ordered Sr₀.₅Ba₀.₅F₂ in No. 166 by PET-MAD-S 1.6 (machine-learned potential) -> lowest ω_opt(Γ) (< 0 if imaginary) 81.22 cm-1, mean κ_lat (T = 300 K) 4.175 W/mK, 300 K lattice thermal conductivity (LTC) transverse to the c axis 4.085 W/mK, κL along the c axis at 300 K 4.354 W/mK, average lattice thermal conductivity of the isotopically pure crystal at 300 K 4.181 W/mK
ordered RbSbS₀.₅Se₁.₅ in No. 1 by DFT-LDA -> orientationally averaged effective hole mass (harmonic average) 1.386 m_0
ordered Ba₀.₇₅Ca₀.₂₅O in No. 221 by rigid-ion Morse (force field) -> volume 19.2 Å^3/atom
ordered Cd₀.₆Zn₀.₄Te in No. 119 by DFT (r2SCAN) -> electron effective mass 0.10 m_0